Calculated properties

Ga₂OTi₆ (111) surface (Fm3̄m, #225), outermost layer O, subsurface Ti₃Ga, from the bulk band edges by r²SCAN => electron affinity χ 4.5 eV
defect chalcopyrite ZnGa2Se4 (I-4), (110) surface, ending in half a plane of GaSe2 over Se by r²SCAN => Δz of surface Se (positive away from the slab center) -0.02 Å, Δz of surface Ga (positive away from the slab center) -0.41 Å